First-principles data

r2SCAN run on cubic MgFeRhPt (F-43m, No. 216) finished: permittivity at 633 nm (ε1) = -0.08, permittivity at 633 nm (ε2) = 23